First-principles data

## EuMg$_{4}$Sb$_{4}$Sr in P2/m
PET-OMat-S (machine-learned potential) results
remark: without LO-TO splitting
top zone-centre optical mode: 252 1/cm